Within DFT-r2SCAN, Bi2(SeO4)(TeO3)2 [C2/c, no. 15] is found to have an n-type DOS effective mass of 3.3 m_0, an electron effective density of states (Nc) at 300 K of 1.5e+20 cm^-3, a ΔE to next CB of 0.21 eV, a hole mass of 7.0 m_0, a hole density-of-states effective mass of 9.8 m_0 and an effective valence band density of states (300 K) of 7.7e+20 cm^-3.
La4SiTe3 [I4/mmm, no. 139] was studied in r2SCAN+rVV10, where its average Bader charge of La equals 1.53 e, its average Bader charge of Si equals -1.90 e and its average Bader charge of Te equals -1.40 e.